First-principles data

When a Ru atom (in O2Ru; bonded to 2 O, and to 2 Ru of the surface) of reacted RuO4 (split into O2Ru (on Ru) and 2 × O (on Ru)) on adsorbate-free Ru(0001) (coverage 0.99 × 10¹⁴ cm⁻²) is calculated with r2SCAN ΔSCF on r2SCAN+rVV10 geometries (remark: its lab check passed, but had no case like this; other products may be lower; less sure for a transition metal in a compound), the Ru 3d5/2 core-electron binding energy (CEBE) from E_F on a scale anchored to one measured line is 281.15 eV, the Ru 3d5/2 core-level shift with respect to the substrate line is 1.16 eV, the initial-state component of the Ru 3d5/2 binding energy shift with respect to the substrate line is 0.99 eV and the final-state (screening) contribution to the Ru 3d5/2 binding energy shift from the substrate line is 0.17 eV. When a surface Ru atom (bonded to 6 Al and 4 Ru, and to Cl of the adsorbate; 0.2 Å above the adsorbate-free surface's top heavy atom; one of 4 alike) beside intact adsorbed MoCl5 on pristine RuAl(110) (coverage 1.00 × 10¹⁴ cm⁻²) is calculated with PBEsol ΔSCF on r2SCAN+rVV10 geometries (remark: its lab check passed, but had no case like this; its calibration, in a metal, may not carry over; at best metastable, as a reacted form is lower), the Ru 3d5/2 core-electron binding energy (CEBE) from E_F on a scale anchored to one measured line is 278.99 eV.